VNiSb in Pnma, on the lattice of VNiAs by PBEsol => mean NN distance 2.364 Å, average nearest-neighbor distance at the 9-coordinate Sb site 2.444 Å
La5AgS8 in I-4, +0.8% biaxial strain in the (100) plane by HSE06 (remark: doubtful) => m_h* (harmonic average over directions) 1.097 m₀
monoclinic Hf₃TaS₂Te₅Se in Pm, -3% biaxial strain in the (010) plane by r2SCAN+D3(BJ) => average volume per atom 26.0 A^3/atom
La4Pt3Zn in Pmm2 by PET-OMat-S (machine-learned potential) => compression modulus 69 GPa